DFT results

- c-BN, chromium dopant on a boron site, charge -1, spin 2, about Cs symmetry, nucleus: B with 4 N at 1.49 to 1.59 Å, 2.6 Å from the atom with the most spin, mean of 4 alike: DD-PBE0 on HSE06 geometries isotropic ¹¹B hyperfine coupling a 2.73 MHz, axial ¹¹B hyperfine coupling b (A∥ = a + 2b) 1.23 MHz, quadrupole coupling eQVzz/h of ¹¹B -0.62 MHz, net spin on the atom (in its Voronoi cell) 0.026 electrons